When an O atom (neighbours Ga at 1.84 Å (which has 4 O), Ga at 1.90 Å (4 O), Ga at 1.90 Å (5 O)) in amorphous Ga-Zn-O with Ga:Zn = 2:1 (defect-free, quenched sample 7, 1 eV broadening, energy scale calibrated to ZnO's measured peak) is calculated with LAK with a full core hole on r²SCAN geometries (remark: such values missed their lab check; a learned potential made the glass), the O K-edge XANES onset energy at σ = 0.25 Mb is 532.76 eV, the O K-edge XAS intensity-weighted average energy (IWAE, 528–548 eV) is 539.11 eV, the energy position of peak 1 of 4 in the O K-edge X-ray absorption near-edge structure is 534.3 eV, the E_peak (O K-edge XAS, 2nd of 4 peaks) is 535.5 eV, the oxygen K-edge NEXAFS peak position (3rd peak out of 4) is 541.2 eV and the O K-edge XAS peak position (4th of 4 peaks) is 544.3 eV.

When an O atom (neighbours Ga at 1.86 Å (which has 4 O), Ga at 1.87 Å (4 O), In at 2.20 Å (6 O)) in amorphous In-Ga-Zn oxide (In:Ga:Zn = 2:3:1) (defect-free, quenched sample 6, 1 eV broadening, energy scale calibrated to ZnO's measured peak) is calculated with r²SCAN with half a core hole (remark: such values missed their lab check; a learned potential made the glass), the O K-edge XANES onset energy at σ = 0.25 Mb is 532.58 eV, the O K-edge XAS intensity-weighted average energy (IWAE, 528–548 eV) is 538.66 eV and the photon energy at the only peak of the oxygen K-edge X-ray absorption spectrum is 536.0 eV.

We ran r²SCAN with a full core hole on an O atom (neighbours Zn at 1.92 Å (which has 4 O), Zn at 1.93 Å (4 O), Zn at 1.95 Å (5 O), Zn at 2.07 Å (5 O)) in amorphous Ga-Zn-O with Ga:Zn = 1:2 (defect-free, quenched sample 6, 1 eV broadening, energy scale calibrated to ZnO's measured peak) (remark: such values missed their lab check; a learned potential made the glass) and found that its O K-edge XANES onset energy at σ = 0.25 Mb is 532.17 eV, its O K-edge XAS intensity-weighted average energy (IWAE, 528–548 eV) is 538.82 eV, its energy position of peak 1 of 3 in the O K-edge X-ray absorption near-edge structure is 534.4 eV, its E_peak (O K-edge XAS, 2nd of 3 peaks) is 537.7 eV and its oxygen K-edge NEXAFS peak position (3rd peak out of 3) is 543.4 eV.

We ran LAK with a full core hole on r²SCAN geometries on an O atom (of a hydroxyl; neighbours In at 2.15 Å (which has 5 O), In at 2.20 Å (6 O), In at 2.25 Å (6 O); H at 0.986 Å; 0.99 Å from the defect) at interstitial H (charge +1; as a hydroxyl; nearest metals In at 2.5 Å, In at 2.7 Å, Ga at 2.7 Å, In at 2.7 Å and In at 2.9 Å) in amorphous In-Ga-O with In:Ga = 2:1 (1 eV broadening, energy scale calibrated to ZnO's measured peak) (remark: such values missed their lab check; a learned potential made the glass) and found that its O K-edge XANES onset energy at σ = 0.25 Mb is 533.91 eV, its O K-edge XAS intensity-weighted average energy (IWAE, 528–548 eV) is 539.44 eV, its energy position of peak 1 of 4 in the O K-edge X-ray absorption near-edge structure is 535.1 eV, its E_peak (O K-edge XAS, 2nd of 4 peaks) is 536.8 eV, its oxygen K-edge NEXAFS peak position (3rd peak out of 4) is 540.0 eV and its O K-edge XAS peak position (4th of 4 peaks) is 541.6 eV.

We ran r²SCAN with half a core hole on an O atom (neighbours Ga at 1.88 Å (which has 4 O), In at 2.03 Å (5 O), In at 2.11 Å (3 O); 3.15 Å from the defect) at an O vacancy (charge 0; the missing O was bonded to 1 In and 2 Ga; nearest metals In at 1.6 Å, Ga at 1.6 Å, Ga at 2.5 Å, Ga at 3.3 Å and Ga at 3.6 Å) in low-density amorphous structure of InGaZnO4 at 4.75 grams per cubic centimetre (1 eV broadening, energy scale calibrated to ZnO's measured peak) (remark: such values missed their lab check; a learned potential made the glass; includes a lasting rearrangement of the glass) and found that its O K-edge XANES onset energy at σ = 0.25 Mb is 531.42 eV, its O K-edge XAS intensity-weighted average energy (IWAE, 528–548 eV) is 538.85 eV, its energy position of peak 1 of 4 in the O K-edge X-ray absorption near-edge structure is 533.8 eV, its E_peak (O K-edge XAS, 2nd of 4 peaks) is 536.9 eV, its oxygen K-edge NEXAFS peak position (3rd peak out of 4) is 541.1 eV and its O K-edge XAS peak position (4th of 4 peaks) is 544.6 eV.

We ran r²SCAN with a full core hole on an O atom (of a hydroxyl; neighbours Zn at 1.94 Å (which has 4 O), Zn at 1.97 Å (4 O), Zn at 2.40 Å (4 O); H at 1.014 Å; 1.01 Å from the defect) at interstitial H (charge +1; as a hydroxyl; nearest metals Zn at 2.3 Å, Zn at 2.4 Å, Zn at 2.5 Å, Zn at 2.6 Å and Zn at 3.1 Å) in amorphous In-Zn-O with In:Zn = 1:5 (1 eV broadening, energy scale calibrated to ZnO's measured peak) (remark: such values missed their lab check; a learned potential made the glass) and found that its O K-edge XANES onset energy at σ = 0.25 Mb is 533.19 eV, its O K-edge XAS intensity-weighted average energy (IWAE, 528–548 eV) is 539.50 eV, its energy position of peak 1 of 2 in the O K-edge X-ray absorption near-edge structure is 536.4 eV and its E_peak (O K-edge XAS, 2nd of 2 peaks) is 539.7 eV.

When an O atom (neighbours Ga at 1.86 Å (which has 4 O), Ga at 1.90 Å (5 O), Ga at 2.02 Å (6 O)) in amorphous Ga2O3 (defect-free, quenched sample 8, 1 eV broadening, energy scale calibrated to ZnO's measured peak) is calculated with LAK with a full core hole on r²SCAN geometries (remark: such values missed their lab check; a learned potential made the glass), the O K-edge XANES onset energy at σ = 0.25 Mb is 532.81 eV, the O K-edge XAS intensity-weighted average energy (IWAE, 528–548 eV) is 538.60 eV, the energy position of peak 1 of 3 in the O K-edge X-ray absorption near-edge structure is 535.2 eV, the E_peak (O K-edge XAS, 2nd of 3 peaks) is 538.0 eV and the oxygen K-edge NEXAFS peak position (3rd peak out of 3) is 545.3 eV.

When an O atom (of a hydroxyl; neighbours Zn at 2.07 Å (which has 4 O), In at 2.27 Å (6 O), In at 2.37 Å (6 O); H at 0.970 Å; 0.97 Å from the defect) at interstitial H (charge +1; as a hydroxyl; nearest metals Zn at 2.4 Å, In at 2.7 Å, In at 2.7 Å, In at 2.8 Å and Zn at 2.9 Å) in amorphous In-Ga-Zn oxide (In:Ga:Zn = 2:1:2) (1 eV broadening, energy scale calibrated to ZnO's measured peak) is calculated with LAK with a full core hole on r²SCAN geometries (remark: such values missed their lab check; a learned potential made the glass), the O K-edge XANES onset energy at σ = 0.25 Mb is 533.54 eV, the O K-edge XAS intensity-weighted average energy (IWAE, 528–548 eV) is 538.77 eV, the energy position of peak 1 of 2 in the O K-edge X-ray absorption near-edge structure is 535.2 eV and the E_peak (O K-edge XAS, 2nd of 2 peaks) is 539.6 eV.

We ran LAK with a full core hole on r²SCAN geometries on an O atom (neighbours Ga at 1.88 Å (which has 5 O), Ga at 1.92 Å (5 O), Ga at 1.92 Å (5 O)) in amorphous In-Ga-O with In:Ga = 1:5 (defect-free, quenched sample 7, 1 eV broadening, energy scale calibrated to ZnO's measured peak) (remark: such values missed their lab check; a learned potential made the glass) and found that its O K-edge XANES onset energy at σ = 0.25 Mb is 533.10 eV, its O K-edge XAS intensity-weighted average energy (IWAE, 528–548 eV) is 539.04 eV, its energy position of peak 1 of 3 in the O K-edge X-ray absorption near-edge structure is 535.1 eV, its E_peak (O K-edge XAS, 2nd of 3 peaks) is 537.4 eV and its oxygen K-edge NEXAFS peak position (3rd peak out of 3) is 544.0 eV.

When an O atom (neighbours Ga at 1.86 Å (which has 5 O), Ga at 1.89 Å (5 O), In at 2.23 Å (6 O), In at 2.29 Å (6 O)) in amorphous oxide with a metal composition of In:Ga:Zn = 4:1:1 (defect-free, quenched sample 1, 1 eV broadening, energy scale calibrated to ZnO's measured peak) is calculated with r²SCAN with half a core hole (remark: such values missed their lab check; a learned potential made the glass), the O K-edge XANES onset energy at σ = 0.25 Mb is 533.01 eV, the O K-edge XAS intensity-weighted average energy (IWAE, 528–548 eV) is 539.23 eV, the energy position of peak 1 of 3 in the O K-edge X-ray absorption near-edge structure is 535.2 eV, the E_peak (O K-edge XAS, 2nd of 3 peaks) is 538.6 eV and the oxygen K-edge NEXAFS peak position (3rd peak out of 3) is 540.2 eV.

We ran r²SCAN with half a core hole on an O atom (neighbours Zn at 2.01 Å (which has 4 O), In at 2.11 Å (5 O), In at 2.20 Å (5 O), In at 2.32 Å (4 O); 3.29 Å from the defect) at an O vacancy (charge 0; the missing O was bonded to 3 In; nearest metals In at 1.4 Å, In at 2.1 Å, In at 2.4 Å, In at 3.3 Å and In at 3.3 Å) in amorphous In-Zn-O with In:Zn = 2:1 (1 eV broadening, energy scale calibrated to ZnO's measured peak) (remark: such values missed their lab check; a learned potential made the glass) and found that its O K-edge XANES onset energy at σ = 0.25 Mb is 531.28 eV, its O K-edge XAS intensity-weighted average energy (IWAE, 528–548 eV) is 538.08 eV and its photon energy at the only peak of the oxygen K-edge X-ray absorption spectrum is 535.0 eV.

When an O atom (neighbours Ga at 1.85 Å (which has 4 O), Ga at 1.94 Å (4 O), In at 2.14 Å (5 O)) in amorphous In-Ga-Zn oxide (In:Ga:Zn = 1:4:1) (defect-free, quenched sample 6, 1 eV broadening, energy scale calibrated to ZnO's measured peak) is calculated with LAK with a full core hole on r²SCAN geometries (remark: such values missed their lab check; a learned potential made the glass), the O K-edge XANES onset energy at σ = 0.25 Mb is 532.50 eV, the O K-edge XAS intensity-weighted average energy (IWAE, 528–548 eV) is 538.55 eV, the energy position of peak 1 of 3 in the O K-edge X-ray absorption near-edge structure is 534.3 eV, the E_peak (O K-edge XAS, 2nd of 3 peaks) is 537.0 eV and the oxygen K-edge NEXAFS peak position (3rd peak out of 3) is 542.2 eV.

We ran r²SCAN with half a core hole on an O atom (neighbours Ga at 1.90 Å (which has 5 O), Zn at 1.97 Å (4 O), In at 2.19 Å (6 O), In at 2.23 Å (6 O)) in amorphous oxide with a metal composition of In:Ga:Zn = 3:2:1 (defect-free, quenched sample 8, 1 eV broadening, energy scale calibrated to ZnO's measured peak) (remark: such values missed their lab check; a learned potential made the glass) and found that its O K-edge XANES onset energy at σ = 0.25 Mb is 532.65 eV, its O K-edge XAS intensity-weighted average energy (IWAE, 528–548 eV) is 538.88 eV, its energy position of peak 1 of 3 in the O K-edge X-ray absorption near-edge structure is 534.8 eV, its E_peak (O K-edge XAS, 2nd of 3 peaks) is 536.9 eV and its oxygen K-edge NEXAFS peak position (3rd peak out of 3) is 539.5 eV.

When an O atom (neighbours Zn at 1.93 Å (which has 4 O), Zn at 1.93 Å (4 O), In at 2.02 Å (4 O)) in amorphous In-Zn oxide (In:Zn = 1:3) (defect-free, quenched sample 6, 1 eV broadening, energy scale calibrated to ZnO's measured peak) is calculated with r²SCAN with half a core hole (remark: such values missed their lab check; a learned potential made the glass), the O K-edge XANES onset energy at σ = 0.25 Mb is 531.12 eV, the O K-edge XAS intensity-weighted average energy (IWAE, 528–548 eV) is 538.70 eV, the energy position of peak 1 of 2 in the O K-edge X-ray absorption near-edge structure is 536.3 eV and the E_peak (O K-edge XAS, 2nd of 2 peaks) is 543.0 eV.

When an O atom (neighbours Ga at 1.77 Å (which has 4 O), Ga at 1.79 Å (5 O)) in amorphous Ga-Zn-O with Ga:Zn = 5:1 (defect-free, quenched sample 1, 1 eV broadening, energy scale calibrated to ZnO's measured peak) is calculated with r²SCAN with a full core hole (remark: such values missed their lab check; a learned potential made the glass), the O K-edge XANES onset energy at σ = 0.25 Mb is 531.66 eV, the O K-edge XAS intensity-weighted average energy (IWAE, 528–548 eV) is 538.58 eV, the energy position of peak 1 of 2 in the O K-edge X-ray absorption near-edge structure is 533.9 eV and the E_peak (O K-edge XAS, 2nd of 2 peaks) is 537.3 eV.

We ran r²SCAN with a full core hole on an O atom (neighbours Zn at 1.91 Å (which has 3 O), Zn at 1.95 Å (4 O), Zn at 2.00 Å (4 O), Zn at 2.07 Å (5 O); 2.73 Å from the defect) at an O vacancy (charge 0; the missing O was bonded to 1 In and 3 Zn; nearest metals In at 1.9 Å, Zn at 2.0 Å, Zn at 2.5 Å, Zn at 2.6 Å and Zn at 3.3 Å) in amorphous In-Zn oxide (In:Zn = 1:2) (1 eV broadening, energy scale calibrated to ZnO's measured peak) (remark: such values missed their lab check; a learned potential made the glass; the structure isn't a minimum in HSE06; includes a lasting rearrangement of the glass) and found that its O K-edge XANES onset energy at σ = 0.25 Mb is 532.15 eV, its O K-edge XAS intensity-weighted average energy (IWAE, 528–548 eV) is 538.69 eV, its energy position of peak 1 of 3 in the O K-edge X-ray absorption near-edge structure is 533.6 eV, its E_peak (O K-edge XAS, 2nd of 3 peaks) is 535.1 eV and its oxygen K-edge NEXAFS peak position (3rd peak out of 3) is 540.9 eV.

When an O atom (neighbours Ga at 1.81 Å (which has 4 O), Zn at 2.04 Å (5 O), In at 2.11 Å (6 O)) in amorphous oxide with a metal composition of In:Ga:Zn = 1:2:1 (defect-free, quenched sample 7, 1 eV broadening, energy scale calibrated to ZnO's measured peak) is calculated with LAK with a full core hole on r²SCAN geometries (remark: such values missed their lab check; a learned potential made the glass), the O K-edge XANES onset energy at σ = 0.25 Mb is 531.65 eV, the O K-edge XAS intensity-weighted average energy (IWAE, 528–548 eV) is 538.09 eV, the energy position of peak 1 of 4 in the O K-edge X-ray absorption near-edge structure is 533.9 eV, the E_peak (O K-edge XAS, 2nd of 4 peaks) is 536.1 eV, the oxygen K-edge NEXAFS peak position (3rd peak out of 4) is 538.4 eV and the O K-edge XAS peak position (4th of 4 peaks) is 540.8 eV.

When an O atom (neighbours Ga at 1.88 Å (which has 4 O), Ga at 2.00 Å (6 O), In at 2.27 Å (6 O), In at 2.43 Å (6 O)) in amorphous In-Ga oxide (In:Ga = 1:1) (defect-free, quenched sample 6, 1 eV broadening, energy scale calibrated to ZnO's measured peak) is calculated with r²SCAN with a full core hole (remark: such values missed their lab check; a learned potential made the glass), the O K-edge XANES onset energy at σ = 0.25 Mb is 532.10 eV, the O K-edge XAS intensity-weighted average energy (IWAE, 528–548 eV) is 538.62 eV, the energy position of peak 1 of 2 in the O K-edge X-ray absorption near-edge structure is 533.8 eV and the E_peak (O K-edge XAS, 2nd of 2 peaks) is 537.8 eV.

We ran r²SCAN with a full core hole on an O atom (neighbours Ga at 1.83 Å (which has 4 O), In at 2.10 Å (5 O), In at 2.19 Å (6 O)) in amorphous oxide with a metal composition of In:Ga:Zn = 10:1:1 (defect-free, quenched sample 7, 1 eV broadening, energy scale calibrated to ZnO's measured peak) (remark: such values missed their lab check; a learned potential made the glass) and found that its O K-edge XANES onset energy at σ = 0.25 Mb is 531.80 eV, its O K-edge XAS intensity-weighted average energy (IWAE, 528–548 eV) is 538.01 eV, its energy position of peak 1 of 2 in the O K-edge X-ray absorption near-edge structure is 534.7 eV and its E_peak (O K-edge XAS, 2nd of 2 peaks) is 537.6 eV.

When an O atom (neighbours In at 2.08 Å (which has 5 O), Zn at 2.17 Å (4 O), In at 2.17 Å (5 O), In at 2.23 Å (6 O); 2.51 Å from the defect) at an O vacancy (charge 0; the missing O was bonded to 1 In, 1 Ga and 2 Zn; nearest metals Ga at 1.5 Å, Zn at 1.7 Å, Zn at 2.1 Å, In at 2.4 Å and Zn at 3.4 Å) in amorphous oxide with a metal composition of In:Ga:Zn = 4:2:3 (1 eV broadening, energy scale calibrated to ZnO's measured peak) is calculated with r²SCAN with half a core hole (remark: such values missed their lab check; a learned potential made the glass), the O K-edge XANES onset energy at σ = 0.25 Mb is 531.11 eV, the O K-edge XAS intensity-weighted average energy (IWAE, 528–548 eV) is 538.39 eV, the energy position of peak 1 of 3 in the O K-edge X-ray absorption near-edge structure is 533.5 eV, the E_peak (O K-edge XAS, 2nd of 3 peaks) is 540.0 eV and the oxygen K-edge NEXAFS peak position (3rd peak out of 3) is 542.0 eV.

We ran r²SCAN with half a core hole on an O atom (of a hydroxyl; neighbours Zn at 1.96 Å (which has 4 O), Zn at 2.04 Å (4 O), Zn at 2.12 Å (4 O); H at 0.979 Å; 0.98 Å from the defect) at interstitial H (charge +1; as a hydroxyl; nearest metals Zn at 2.4 Å, Zn at 2.4 Å, Zn at 2.6 Å, Ga at 2.7 Å and Zn at 2.7 Å) in amorphous Ga-Zn-O with Ga:Zn = 1:1 (1 eV broadening, energy scale calibrated to ZnO's measured peak) (remark: such values missed their lab check; a learned potential made the glass; includes a lasting rearrangement of the glass) and found that its O K-edge XANES onset energy at σ = 0.25 Mb is 534.17 eV, its O K-edge XAS intensity-weighted average energy (IWAE, 528–548 eV) is 540.20 eV, its energy position of peak 1 of 2 in the O K-edge X-ray absorption near-edge structure is 539.6 eV and its E_peak (O K-edge XAS, 2nd of 2 peaks) is 543.0 eV.

When an O atom (neighbours Ga at 1.80 Å (which has 4 O), In at 2.18 Å (6 O), In at 2.19 Å (6 O)) in amorphous oxide with a metal composition of In:Ga:Zn = 5:1:3 (defect-free, quenched sample 6, 1 eV broadening, energy scale calibrated to ZnO's measured peak) is calculated with r²SCAN with a full core hole (remark: such values missed their lab check; a learned potential made the glass), the O K-edge XANES onset energy at σ = 0.25 Mb is 531.78 eV, the O K-edge XAS intensity-weighted average energy (IWAE, 528–548 eV) is 538.06 eV, the energy position of peak 1 of 3 in the O K-edge X-ray absorption near-edge structure is 534.3 eV, the E_peak (O K-edge XAS, 2nd of 3 peaks) is 537.7 eV and the oxygen K-edge NEXAFS peak position (3rd peak out of 3) is 543.9 eV.

We ran r²SCAN with a full core hole on an O atom (neighbours Ga at 1.82 Å (which has 4 O), Zn at 1.96 Å (4 O), Zn at 1.97 Å (4 O)) in amorphous Ga-Zn-O with Ga:Zn = 1:5 (defect-free, quenched sample 4, 1 eV broadening, energy scale calibrated to ZnO's measured peak) (remark: such values missed their lab check; a learned potential made the glass) and found that its O K-edge XANES onset energy at σ = 0.25 Mb is 532.07 eV, its O K-edge XAS intensity-weighted average energy (IWAE, 528–548 eV) is 538.52 eV, its energy position of peak 1 of 2 in the O K-edge X-ray absorption near-edge structure is 534.9 eV and its E_peak (O K-edge XAS, 2nd of 2 peaks) is 542.7 eV.

When the O atom (of those within 4 Å) whose 1s level changes most at an O vacancy (charge 0) in amorphous In-Zn-O with In:Zn = 5:1 is calculated with r²SCAN with half a core hole (remark: such values missed their lab check; a learned potential made the glass; most sites may ionize in a larger cell; some sites aren't minima in HSE06; some sites include a lasting rearrangement of the glass), the mean of 21 site-resolved O K-edge NEXAFS onsets (threshold of 0.25 Mb, spectra broadened by 1 eV and calibrated to the experimental peak of ZnO) is 531.11 eV, the 21-site minimum of the O K-shell photoabsorption threshold Eth (0.25 Mb crossing, 1 eV smearing, calibrated to the experimental ZnO peak position) is 530.14 eV, the maximum O K-edge absorption onset over 21 sites (cross-section threshold 0.25 Mb, 1 eV broadening, calibrated to the measured ZnO peak) is 531.61 eV, the O K-edge onset std. dev. (1σ, 21 sites) is 0.33 eV, the O K-edge XANES onset at 0.25 Mb (mean of the 3 sites with 2 In and 2 Zn nearest neighbours, broadened by 1 eV, energy scale aligned to the measured ZnO peak) is 531.33 eV and the ⟨E_onset⟩ of the O K edge (mean of 4 sites coordinated to 3 In, σ_abs = 0.25 Mb, broadening 1 eV, aligned to exp. ZnO peak) is 530.87 eV.